Calculated properties

Task: estimate the r2SCAN meta-GGA result for a neutral magnesium vacancy in BaCaMg (space group I4mm, tetragonal) (27-atom simulation cell, with respect to the elemental phases).
Answer: formation energy 0.61 eV

Q: What does DFT (PBEsol) give for a neutral zirconium vacancy (next to 4 Ag and 8 Zr) in HfZr4Ag (space group P4/mmm, tetragonal) (24-atom simulation cell, with respect to the elemental phases)?
A: The formation energy is 2.33 eV.

Q: What does MACE-MPA-0+D3(BJ) (machine-learned potential) give for a neutral zinc vacancy (site 2 of 5) in MgZn5Se2Te4 (space group P3m1, trigonal) (36-atom simulation cell, with respect to the elemental phases)?
A: The formation energy is 2.06 eV.

Task: estimate the r2SCAN meta-GGA result for a neutral nickel vacancy in ScPtPdNi (space group Pmmm, orthorhombic) (32-atom simulation cell, with respect to the elemental phases).
Answer: formation energy 1.19 eV

Q: What does HSE06 hybrid DFT give for a neutral La vacancy in CsLaCdTe3 (space group Cmcm) (36-atom cell, from the pure elements) (remark: doubtful: it includes the strain energy of another functional's geometry)?
A: The formation energy is 7.19 eV.

Task: estimate the r2SCAN+D3(BJ)-ATM+SOC result for a neutral lanthanum vacancy in La2TeH4 (space group R-3m, rhombohedral) (49-atom simulation cell, with respect to the elemental phases) (remark: doubtful: it includes the strain energy of another functional's geometry).
Answer: formation energy 9.17 eV

Q: What does vdW-DF2 give for a neutral tantalum vacancy in TaMoIr2 (space group P4/mmm, tetragonal) (32-atom simulation cell, with respect to the elemental phases)?
A: The formation energy is 3.30 eV.

Q: What does HSE06 hybrid DFT give for a neutral chromium-on-iridium antisite defect (site 1 of 2) in TiCrIr6 (space group P-6m2, hexagonal) (24-atom simulation cell, with respect to the elemental phases) (remark: doubtful: it includes the strain energy of another functional's geometry)?
A: The formation energy is -1.00 eV.

Task: estimate the MACE-MPA-0 (machine-learned potential) result for a neutral iron vacancy (site 5 of 6) in Fe13Ga9 (space group C2/m, monoclinic) (supercell size: 44 atoms, chemical potential limit: Fe-rich).
Answer: formation energy 0.55 eV

Task: estimate the rMS-RPBEl result for a neutral tantalum vacancy in Ta2NbWRu2 (space group Cmmm, orthorhombic) (24-atom simulation cell, with respect to the elemental phases) (remark: doubtful: it includes the strain energy of another functional's geometry).
Answer: formation energy 2.79 eV

Task: estimate the SevenNet-0 (machine-learned potential) result for a neutral hydrogen vacancy (site 2 of 2) in NaAcFeH6 (space group P3m1, trigonal) (27-atom simulation cell, with respect to the elemental phases).
Answer: formation energy 0.84 eV

Task: estimate the r2SCAN meta-GGA result for a neutral zirconium-on-nickel antisite defect in ZrNiGe2 (space group P4/nmm, tetragonal) (32-atom simulation cell, with respect to the elemental phases).
Answer: formation energy 1.01 eV